First-principles data

Task: estimate the r2SCAN+U result for Cu₃FeGaRh₃O₉ (P3m1).
Answer: E 141 GPa

Task: estimate the HSE06 result for AgCu2AsS4 (I-42m).
Answer: E 67 GPa, shear modulus 25 GPa and bulk modulus B 67 GPa

Task: estimate the r2SCAN result for tetragonal ZrOS.
Answer: E 239 GPa

Task: estimate the r2SCAN+rVV10 result for CuMgCdInSe₄ (I4̄).
Answer: E 50 GPa

Q: What does r2SCAN give for Fe₄CoPd₆Pt₇ (Amm2)?
A: The E is 222 GPa.

Task: estimate the r2SCAN+rVV10 result for CdZn₂TeSe₂ (Cc).
Answer: E 58 GPa